At the r2SCAN on r2SCAN+rVV10 geometries level, a C atom (in C6H23HfN6Ti; bonded to 3 H and N; one of 6 alike) of the adsorbed product of the step Hf-N-H* + Ti(NMe2)4 → Hf-N-Ti(NMe2)3* + HNMe2 (earlier: HfCl4 binds at N-H and loses Cl as HCl, then NH3 replaces the grafted group's Cl with NH2, releasing HCl (three times)) on β-Si3N4(0001) slab terminated by 6.0 NH2 and 6.0 NH per square nanometer of surface (at a coverage of 0.67/nm²) (remark: the product may have lower forms) shows a Bader charge of C (ground state) of 0.35 e, a Bader charge of C (with the core hole, counting its charge) of -0.74 e, an adsorbate's gain of Bader electrons with the core hole (which overstates the charge transfer) of 0.10 and a range of the initial-state C 1s shifts over the like atoms (highest less lowest) of 0.44 eV.
According to r2SCAN on r2SCAN+rVV10 geometries, a C atom (bonded to 2 H and O, and to Ni of the surface) of intact adsorbed HCHO on bare NiAl(110) (coverage 1.08 per nm²) has a Bader charge of C (ground state) of 0.22 e, a Bader charge of C (with the core hole, counting its charge) of -0.64 e and an adsorbate's gain of Bader electrons with the core hole (which overstates the charge transfer) of 0.73.
At the r2SCAN on r2SCAN+rVV10 geometries level, a C atom (bonded to H and 3 F) of intact adsorbed CHF3 on amorphous Al2O3 with 7.2 F per nm² (coverage 0.90 per nm²) (remark: one small patch, and a learned potential made the glass; the surface is metastable, as it has a lower form) shows a Bader charge of C (ground state) of 1.75 e.
At the r2SCAN on r2SCAN+rVV10 geometries level, a C atom (bonded to 3 H and C, and to Ti of the surface) of intact adsorbed C2H6 on bare C54-TiSi2(001) (coverage 0.64 per nm²) (remark: the thin slab distorts; the surface is metastable, as it has a lower form) shows a Bader charge of C (ground state) of 0.04 e, a Bader charge of C (with the core hole, counting its charge) of -1.14 e and an adsorbate's gain of Bader electrons with the core hole (which overstates the charge transfer) of 0.30.
According to r2SCAN on r2SCAN+rVV10 geometries, a C atom (bonded to 3 C and Ti; one of 5 alike) of gaseous trimethoxo(pentamethylcyclopentadienyl)titanium (Ti(C5Me5)(OMe)3) (in the isolated-molecule limit) has a Bader charge of C (ground state) of -0.26 e, a Bader charge of C (with the core hole, counting its charge) of -1.26 e and a range of the initial-state C 1s shifts over the like atoms (highest less lowest) of 0.13 eV.
According to r2SCAN on r2SCAN+rVV10 geometries, a C atom (in CO; bonded to O, and to Cu of the surface) of reacted Cr(CO)6 (split into C5CrO5 (on Cu) and CO (on Cu)) on clean Cu(111) surface (at a coverage of 1.14/nm²) (remark: other products may be lower) has a Bader charge of C (ground state) of 0.98 e, a Bader charge of C (with the core hole, counting its charge) of 0.31 e and an adsorbate's gain of Bader electrons with the core hole (which overstates the charge transfer) of 1.12.
According to r2SCAN on r2SCAN+rVV10 geometries, a C atom (in C6H15NSi; bonded to 3 H and C; one of 4 alike) of reacted SiH3(NiPr2) (split into C6H15NSi (on Al and Ru) and 2 × H (on Ru)) on RuAl(110) (clean surface) (at a coverage of 1.00/nm²) (remark: other products may be lower) has a Bader charge of C (ground state) of 0.00 e and a range of the initial-state C 1s shifts over the like atoms (highest less lowest) of 0.44 eV.
According to r2SCAN, C on O's site next to interstitial H in monoclinic HfO2 (P21/c) (charge -1, on the O site with 4 Hf at 2.14 to 2.25 Å, atom: C with 1 H at 1.11 Å, 4 Hf at 2.16 to 2.25 Å and 4 O at 2.65 to 2.77 Å, part of the defect) has a Bader charge of C (ground state) of -1.47 e.